formula	space group	method	total magnetic moment per atom [μB/atom]
orthorhombic CsCaThCl7	No. 63	r²SCAN+rVV10	0.00
tetragonal Cu2InGaS4	No. 82	GGA-PBE	0.00